Computed values

SiSn (Ama2), As substituting for Si (3-fold site), 1 in 16 by GGA-PBE -> average DOS within approximately ±0.4 eV of the Fermi level 0.402 states/eV per atom
rhombohedral InAlPSb (R3m), Te on the Sb site (Te_Sb), on 1 of 7 sublattice sites by GGA-PBE -> average DOS within approximately ±0.4 eV of the Fermi level 0.151 states/eV per atom